- YInSe3 (P3m1, No. 156), neutral point defect V_In, 35-atom cell, from the pure elements: DFT-LDA (remark: doubtful: it includes the strain energy of another functional's geometry) defect formation enthalpy ΔHf 3.73 eV
- Sc6As3SeS2 (C2/m, No. 12), neutral point defect V_Sc (next to 3 As and 3 S), 36-atom cell, from the pure elements: HSE06 hybrid DFT (remark: doubtful: it includes the strain energy of another functional's geometry) defect formation enthalpy ΔHf 2.08 eV
- Ti4P3 (I-43d, No. 220), neutral point defect P_Ti, 28-atom cell, P-rich: DFT (PBEsol) defect formation enthalpy ΔHf 0.61 eV
- Sr2Zn4Ga3Ge (C222, No. 21), neutral point defect V_Zn (site 2 of 3), 30-atom cell, from the pure elements: r2SCAN meta-GGA defect formation enthalpy ΔHf 1.33 eV
- ReTe2, neutral point defect V_Te (site 1 of 4) in a sheet, 36-atom cell, Te-rich: DFT-LDA (remark: doubtful: it includes the strain energy of another functional's geometry) defect formation enthalpy ΔHf 3.03 eV
- NiCu2In (P4/mmm, No. 123), neutral point defect Cu_Ni, 32-atom cell, from the pure elements: HSE06 hybrid DFT (remark: doubtful: it includes the strain energy of another functional's geometry) defect formation enthalpy ΔHf 0.20 eV
- Pd4Zn2GaSn (P4/mmm, No. 123), neutral point defect V_Pd, 32-atom cell, from the pure elements: HSE06 hybrid DFT (remark: doubtful: it includes the strain energy of another functional's geometry) defect formation enthalpy ΔHf 1.31 eV
- Sn3GeS2Se6 (P3m1), neutral Ge-on-S antisite (site 1 of 2), 36-atom cell, from the pure elements: DFT-LDA (remark: doubtful: it includes the strain energy of another functional's geometry) defect formation enthalpy ΔHf 2.04 eV
- HfNi4P2 (P42/mnm), neutral P vacancy, 28-atom cell, from the pure elements: PET-OMat-S (machine-learned potential) defect formation enthalpy ΔHf 3.08 eV
- Ta2NbWSi8 (P2/m), neutral Nb-on-Ta antisite (site 2 of 2), 24-atom cell, from the pure elements: HSE06 hybrid DFT (remark: doubtful: it includes the strain energy of another functional's geometry) defect formation enthalpy ΔHf -0.18 eV
- SnGe4Si (Pm, No. 6), neutral point defect Si_Sn (next to 4 Ge), 24-atom cell, from the pure elements: DFT (PBEsol) defect formation enthalpy ΔHf -0.04 eV
- Sr2Ir3AgGe4 (C222, No. 21), neutral point defect V_Ir (4-fold site), 30-atom cell, from the pure elements: rev-vdW-DF2 (remark: doubtful: it includes the strain energy of another functional's geometry) defect formation enthalpy ΔHf 0.40 eV